Simulation summary

[hybrid DFT (HSE06)] SiO2 film on the Si(001) substrate in model 3, Si atom (bonded to 4 Si at 2.31 to 2.36 Å; 2.4 Å from the defect's centre; 4.8 Å into the Si from the interface) at a Si vacancy (charge +1; spin moment 1 μB; 3.4 Å into the Si from the interface) in a stack (remark: one small model of the interface; atoms move off their sites; the defect has rebonded away from its first site): q_IAO(Si) in the ground state = 0.01 e
[hybrid DFT (HSE06)] SiO2 on the polar faces of 4H-SiC, Si atom (bonded to 3 O at 1.61 to 1.65 Å and 1 Si at 2.41 Å; 1.3 Å from the defect's centre; 3.6 Å into the amorphous SiO2 from the interface at the Si face (0001) of 4H-SiC) at an O vacancy (charge 0; 2.7 Å into the amorphous SiO2 from the interface at the Si face (0001) of 4H-SiC) in a stack (remark: one small model of the interface): q_IAO(Si) in the ground state = 1.38 e
[hybrid DFT (HSE06)] HfO2/SiO2 dielectric stack on the (001) surface of Si0.5Ge0.5 constrained in plane to the Si lattice constant, Si atom (bonded to 1 O at 1.65 Å, 2 Ge at 2.39 to 2.42 Å and 1 Si at 2.48 Å; 1.3 Å from the defect's centre; 0.4 Å into the Si0.5Ge0.5 from the Si0.5Ge0.5/SiO2 interface at the channel's upper face) at an O vacancy (charge 0; 0.1 Å into the amorphous SiO2 from the Si0.5Ge0.5/SiO2 interface at the channel's upper face) in a stack (remark: one small model of the interface; the alloy is an ordered stand-in): q_IAO(Si) in the ground state = 0.60 e
[hybrid DFT (HSE06)] (001)-oriented monoclinic HfO2 on amorphous SiO2, Si atom (bonded to 3 O at 1.62 to 1.68 Å and 1 Si at 2.60 Å; 1.4 Å from the defect's centre; 3.2 Å into the amorphous SiO2 from the interface) at an O vacancy (charge 0; 3.4 Å into the amorphous SiO2 from the interface) in a stack (remark: one small model of the interface): q_IAO(Si) in the ground state = 1.40 e